When B2 rhodium aluminide (Pm-3m, no. 221) (+2% biaxial strain in the (111) plane) is calculated with GGA-PBEsol, the lowest optical phonon frequency at Γ (imaginary shown as negative) is 255.2 cm^-1. When CdZn4S3Te2 (R3m) (at 1 GPa) is calculated with Stillinger-Weber (force field), the lowest optical phonon frequency at Γ (imaginary shown as negative) is 42.40 cm^-1. When ZrTiGe2Sb2 (P4mm) is calculated with GGA-PBEsol, the lowest optical phonon frequency at Γ (imaginary shown as negative) is 100.4 cm^-1, the basal-plane resistivity due to electron-phonon scattering at 300 K is 16.69 uOhm cm, the ρ_c (phonon-limited, 300 K) is 65.58 uOhm cm, the total EPC strength λ is 0.300 and the electronic mean free path ℓ at 300 K is 8.952 nm. When MgAgSe2O6 (C2/m) (+2.4% uniaxial strain along [100]) is calculated with r²SCAN, the lowest optical phonon frequency at Γ (imaginary shown as negative) is 100.1 cm^-1. We ran PET-OMAD-S (machine-learned potential) on Cs2HfCl4Br2 (I4/mmm) and found that its lowest optical phonon frequency at Γ (imaginary shown as negative) is 31.47 cm^-1. We ran GGA-PBEsol on Ge3Si (P-4m2, no. 115) (at 6 GPa) and found that its lowest optical phonon frequency at Γ (imaginary shown as negative) is 65.12 cm^-1. When hafnium digermanide (HfGe2) (Fddd, no. 70) is calculated with PET-OMat-S (machine-learned potential), the lowest optical phonon frequency at Γ (imaginary shown as negative) is 90.24 cm^-1. We ran GGA-PBEsol on Mg6NPAs2 (Fm-3m) and found that its lowest optical phonon frequency at Γ (imaginary shown as negative) is -133.8 cm^-1 and its extraordinary minus ordinary refractive index is 0.000.